{"formula": "BaCaMg2In2", "sg": "P-3m1", "xc": "DFT (r2SCAN)", "elastic constant C11 [GPa]": 81.0, "elastic constant C12 [GPa]": 19.0, "elastic constant C13 [GPa]": 11.2, "elastic constant C33 [GPa]": 52.7, "elastic constant C44 [GPa]": 17.4, "elastic constant C14 [GPa]": 1.5}
{"formula": "MgMn3TiO8", "sg": "C2/m", "xc": "r2SCAN+U", "elastic constant C11 [GPa]": 294, "elastic constant C12 [GPa]": 66.8, "elastic constant C13 [GPa]": 43.4, "elastic constant C22 [GPa]": 299, "elastic constant C23 [GPa]": 38.1, "elastic constant C33 [GPa]": 125}
{"formula": "GaCr3TiSe8", "sg": "R3m, rhombohedral", "xc": "DFT (r2SCAN)", "elastic constant C11 [GPa]": 107, "elastic constant C12 [GPa]": 36.6, "elastic constant C13 [GPa]": 30.4, "elastic constant C33 [GPa]": 106, "elastic constant C44 [GPa]": 28.4, "elastic constant C14 [GPa]": 6.6}
{"formula": "C10H9ClN4S", "sg": "P-1, triclinic", "xc": "r2SCAN+rVV10", "elastic constant C45 [GPa]": 1.5, "elastic constant C46 [GPa]": -1.4, "elastic constant C56 [GPa]": -0.7}
{"formula": "Am2O2I", "sg": "C2/m, monoclinic", "xc": "DFT (r2SCAN)", "elastic constant C44 [GPa]": 15.8, "elastic constant C55 [GPa]": 20.1, "elastic constant C66 [GPa]": 23.1, "elastic constant C15 [GPa]": 2.9, "elastic constant C25 [GPa]": -0.8, "elastic constant C35 [GPa]": 1.4}
{"formula": "SrBe13", "sg": "Fm-3c, cubic", "xc": "DFT (r2SCAN)", "elastic constant C11 [GPa]": 264, "elastic constant C12 [GPa]": 11.6, "elastic constant C44 [GPa]": 116}
{"formula": "ordered Zr3In0.5Ga0.5", "sg": "Pm-3, cubic", "xc": "DFT (r2SCAN)", "elastic constant C11 [GPa]": 193, "elastic constant C12 [GPa]": 56.8, "elastic constant C44 [GPa]": 46.5}
{"formula": "ZrGeF6", "sg": "P2/c, monoclinic", "xc": "r2SCAN+rVV10", "elastic constant C44 [GPa]": 3.7, "elastic constant C55 [GPa]": 38.7, "elastic constant C66 [GPa]": 27.3, "elastic constant C15 [GPa]": -12.9, "elastic constant C25 [GPa]": -4.4, "elastic constant C35 [GPa]": -14.4}
{"formula": "Ni3Pt2Cu3", "sg": "Pmmm, orthorhombic", "xc": "DFT (r2SCAN)", "elastic constant C11 [GPa]": 264, "elastic constant C12 [GPa]": 180, "elastic constant C13 [GPa]": 164, "elastic constant C22 [GPa]": 264, "elastic constant C23 [GPa]": 179, "elastic constant C33 [GPa]": 261}
{"formula": "Pd3Pt4Zn", "sg": "C2/m, monoclinic", "xc": "DFT (r2SCAN)", "elastic constant C44 [GPa]": 88.4, "elastic constant C55 [GPa]": 37.7, "elastic constant C66 [GPa]": 43.0, "elastic constant C15 [GPa]": 16.0, "elastic constant C25 [GPa]": -7.3, "elastic constant C35 [GPa]": -24.4}
{"formula": "SrLa2F8", "sg": "Cm, monoclinic", "xc": "DFT (r2SCAN)", "remark": "elastically unstable", "elastic constant C46 [GPa]": 10.5}
{"formula": "Ba2BSe4", "sg": "P2_1/m, monoclinic", "xc": "r2SCAN+rVV10", "elastic constant C11 [GPa]": 49.8, "elastic constant C12 [GPa]": 19.9, "elastic constant C13 [GPa]": 18.0, "elastic constant C22 [GPa]": 91.7, "elastic constant C23 [GPa]": 26.2, "elastic constant C33 [GPa]": 42.2}
{"formula": "La6Bi2AsTe3", "sg": "C2/m, monoclinic", "xc": "r2SCAN+rVV10", "elastic constant C46 [GPa]": -10.4}
{"formula": "Pb6B10O21", "sg": "P-1", "xc": "DFT (r2SCAN)", "elastic constant C44 [GPa]": 35.9, "elastic constant C55 [GPa]": 24.6, "elastic constant C66 [GPa]": 34.5, "elastic constant C14 [GPa]": 4.3, "elastic constant C15 [GPa]": -13.3, "elastic constant C16 [GPa]": 5.3}
{"formula": "Zr3Mn7Fe2", "sg": "R-3m, rhombohedral", "xc": "DFT (r2SCAN)", "elastic constant C11 [GPa]": 175, "elastic constant C12 [GPa]": 45.7, "elastic constant C13 [GPa]": 40.7, "elastic constant C33 [GPa]": 204, "elastic constant C44 [GPa]": 73.5, "elastic constant C14 [GPa]": 2.4}
{"formula": "V6O11", "sg": "P-1, triclinic", "xc": "r2SCAN+U", "elastic constant C24 [GPa]": -5.9, "elastic constant C25 [GPa]": -5.1, "elastic constant C26 [GPa]": 13.2, "elastic constant C34 [GPa]": 20.7, "elastic constant C35 [GPa]": -10.3, "elastic constant C36 [GPa]": -13.0}
{"formula": "KInGe2O6", "sg": "C2/c, monoclinic", "xc": "DFT (r2SCAN)", "elastic constant C11 [GPa]": 152, "elastic constant C12 [GPa]": 77.7, "elastic constant C13 [GPa]": 55.0, "elastic constant C22 [GPa]": 150, "elastic constant C23 [GPa]": 59.7, "elastic constant C33 [GPa]": 183}
{"formula": "C24H24O18Yb2", "sg": "P-1", "xc": "r2SCAN+rVV10", "elastic constant C24 [GPa]": -4.2, "elastic constant C25 [GPa]": 1.0, "elastic constant C26 [GPa]": -7.9, "elastic constant C34 [GPa]": -14.6, "elastic constant C35 [GPa]": 10.4, "elastic constant C36 [GPa]": -15.0}
{"formula": "WAl5", "sg": "P6_322, hexagonal", "xc": "DFT (r2SCAN)", "elastic constant C11 [GPa]": 273, "elastic constant C12 [GPa]": 71.7, "elastic constant C13 [GPa]": 64.8, "elastic constant C33 [GPa]": 314, "elastic constant C44 [GPa]": 119}
{"formula": "La5Co2Ga", "sg": "I4/mcm, tetragonal", "xc": "DFT (r2SCAN)", "elastic constant C11 [GPa]": 51.7, "elastic constant C12 [GPa]": 36.8, "elastic constant C13 [GPa]": 34.9, "elastic constant C33 [GPa]": 58.9, "elastic constant C44 [GPa]": 11.5, "elastic constant C66 [GPa]": 13.1}
{"formula": "Ba2SrAl2P4", "sg": "C2/m, monoclinic", "xc": "r2SCAN+rVV10", "elastic constant C46 [GPa]": 1.3}
{"formula": "Ba2Mg6Sn3", "sg": "P-62m, hexagonal", "xc": "DFT (r2SCAN)", "elastic constant C11 [GPa]": 72.4, "elastic constant C12 [GPa]": 23.8, "elastic constant C13 [GPa]": 14.8, "elastic constant C33 [GPa]": 78.8, "elastic constant C44 [GPa]": 26.7}
{"formula": "La2PtAgGe4", "sg": "Amm2, orthorhombic", "xc": "DFT (r2SCAN)", "elastic constant C44 [GPa]": 43.7, "elastic constant C55 [GPa]": 39.5, "elastic constant C66 [GPa]": 40.2}
{"formula": "CrTiO4", "sg": "C2/m", "xc": "r2SCAN+U", "elastic constant C11 [GPa]": 318, "elastic constant C12 [GPa]": 129, "elastic constant C13 [GPa]": 114, "elastic constant C22 [GPa]": 321, "elastic constant C23 [GPa]": 113, "elastic constant C33 [GPa]": 394}
{"formula": "MnTi2S4", "sg": "C2/m, monoclinic", "xc": "DFT (r2SCAN)", "elastic constant C44 [GPa]": 42.4, "elastic constant C55 [GPa]": 40.4, "elastic constant C66 [GPa]": 50.1, "elastic constant C15 [GPa]": -2.0, "elastic constant C25 [GPa]": -1.8, "elastic constant C35 [GPa]": -5.5}
{"formula": "CaZn2", "sg": "Imma, orthorhombic", "xc": "DFT (r2SCAN)", "elastic constant C44 [GPa]": 24.3, "elastic constant C55 [GPa]": 33.7, "elastic constant C66 [GPa]": 18.0}
{"formula": "NaHoNiWO6", "sg": "P21", "xc": "r2SCAN+U", "elastic constant C44 [GPa]": 74.8, "elastic constant C55 [GPa]": 70.9, "elastic constant C66 [GPa]": 79.9, "elastic constant C15 [GPa]": 4.7, "elastic constant C25 [GPa]": -2.5, "elastic constant C35 [GPa]": 12.1}
{"formula": "K2B4O5(OH)4", "sg": "Pbcn", "xc": "DFT (r2SCAN)", "elastic constant C44 [GPa]": 6.4, "elastic constant C55 [GPa]": 18.6, "elastic constant C66 [GPa]": 22.9}
{"formula": "Sc4Bi2O", "sg": "I4/mmm", "xc": "DFT (r2SCAN)", "elastic constant C11 [GPa]": 180, "elastic constant C12 [GPa]": 57.9, "elastic constant C13 [GPa]": 58.7, "elastic constant C33 [GPa]": 76.9, "elastic constant C44 [GPa]": 31.4, "elastic constant C66 [GPa]": 67.7}
{"formula": "La4AlSn3", "sg": "Pmm2", "xc": "DFT (r2SCAN)", "elastic constant C11 [GPa]": 99.4, "elastic constant C12 [GPa]": 47.0, "elastic constant C13 [GPa]": 24.5, "elastic constant C22 [GPa]": 85.1, "elastic constant C23 [GPa]": 36.3, "elastic constant C33 [GPa]": 114}
{"formula": "Fe3Al4", "sg": "C2/m, monoclinic", "xc": "DFT (r2SCAN)", "elastic constant C44 [GPa]": 109, "elastic constant C55 [GPa]": 106, "elastic constant C66 [GPa]": 102, "elastic constant C15 [GPa]": -7.0, "elastic constant C25 [GPa]": -0.4, "elastic constant C35 [GPa]": 3.8}
{"formula": "Ba2SrNbO6", "sg": "P2_1/c, monoclinic", "xc": "DFT (r2SCAN)", "elastic constant C46 [GPa]": 8.2}